Q: What does HSE06 give for the point defect Mg_Si in c-silicon (remark: this charge state isn't settled)?
A: The shortest Mg–Si bond length, q = +1 is 2.51 Å, the magnesium displacement from the lattice site in the +1 charge state is 0.09 Å, the shortest Mg–Si bond length, q = 0 is 2.48 Å, the magnesium displacement from the lattice site in the 0 charge state is 0.12 Å, the shortest Mg–Si bond length, q = -1 is 2.47 Å and the magnesium displacement from the lattice site in the -1 charge state is 0.12 Å.